Computed values

TaNbO2Br4I2 (space group Cm), +1.6% uniaxial strain along [001] by r²SCAN+D3(BJ) → largest Br–ligand distance in the first coordination shell 2.446 Å, mean lateral strain ε_lat -0.329 %
Sr2OIBr (space group Ima2), +0.75% (100) biaxial strain by r2SCAN → largest Br–ligand distance in the first coordination shell 3.213 Å